DFT results

## first intermediate in the aqueous cleavage of the Ge-O bond of Ge(GeH3)3-OH (a cluster model of germanium) by HF2⁻, 3 further explicit waters, etchant at 1 mol/L, associative path; at this point: adduct
B3LYP-D4/C-PCM results
distance between the central Ge and the leaving O: 2.522 Å
internuclear separation R(Ge–F) of the new bond: 1.902 Å
angle θ between the newly formed bond and the bond to the leaving group (LG): 177 deg

## second transition state in the aqueous cleavage of the Ge-O bond of GeCl2(OH)-OGeH3 (a cluster model of GeO2) by acid hydrolysis with H3O⁺, 3 further explicit waters, etchant at 1 mol/L, associative path; at this point: H transfer
B3LYP-D4/C-PCM results
distance between the central Ge and the leaving O: 1.833 Å
imaginary frequency (absolute value): 290 cm-1

## transition state in the aqueous cleavage of the Ge-O bond of Ge(GeH3)3-OGeH3 (a cluster model of germanium's native oxide) by water, 3 further explicit waters, in pure water, direct path with no adduct; at this point: Ge-O forms, Ge-O breaks and 4 H transfers
B3LYP-D4/C-PCM results
distance between the central Ge and the leaving O: 2.157 Å
imaginary frequency (absolute value): 850 cm-1
incipient Ge–O bond length: 2.263 Å
attack angle relative to the bond to the leaving group: 172 deg

## first intermediate in the aqueous cleavage of the Ge-O bond of GeF3-OSiH3 (a cluster model of SiGe's oxide) by HF with H3O⁺, 3 further explicit waters, etchant at 1 mol/L, its parts already together, associative path; at this point: adduct
B3LYP-D4/C-PCM results
distance between the central Ge and the leaving O: 1.790 Å

## third transition state in the aqueous cleavage of the Ge-O bond of Ge(OH)F2-OGe(OH)3 (a cluster model of GeO2) by F⁻, 3 further explicit waters, etchant at 1 mol/L, associative path; at this point: 3 H transfers
B3LYP-D4/C-PCM results
distance between the central Ge and the leaving O: 1.914 Å
imaginary frequency (absolute value): 578 cm-1

## gaseous GeOCl⁻, singlet, anion of: chlorooxogermanium
ωB97X-D3(BJ) results
r(Ge-O): 1.659 Å
r(Ge-Cl): 2.421 Å
Cl–Ge–O interatomic angle: 106 deg

## the third transition state in the aqueous cleavage of the Ge-O bond of GeCl3-OGeH3 (a cluster model of GeO2) by F⁻, 3 further explicit waters, etchant at 1 mol/L, associative path; at this point: 3 H transfers
B3LYP-D4/C-PCM results
distance between the central Ge and the leaving O: 1.867 Å
imaginary frequency (absolute value): 672 cm-1

## first intermediate in the aqueous cleavage of the Ge-O bond of GeF3-OSiH3 (a cluster model of SiGe's oxide) by H3PO4, 3 further explicit waters, etchant at 1 mol/L, associative path; at this point: adduct
B3LYP-D4/C-PCM results
distance between the central Ge and the leaving O: 1.762 Å

## third transition state in the aqueous cleavage of the Ge-O bond of Ge(OH)3-OGe(OH)3 (a cluster model of GeO2) by acid hydrolysis with H3O⁺, 3 further explicit waters, etchant at 1 mol/L, associative path; at this point: H transfer
B3LYP-D4/C-PCM results
distance between the central Ge and the leaving O: 2.059 Å
imaginary frequency (absolute value): 548 cm-1

## the third intermediate in the aqueous cleavage of the Ge-O bond of Ge(OH)3-OGe(OH)3 (a cluster model of GeO2) by acid hydrolysis with H3O⁺, 3 further explicit waters, etchant at 1 mol/L, associative path; at this point: adduct
B3LYP-D4/C-PCM results
distance between the central Ge and the leaving O: 2.111 Å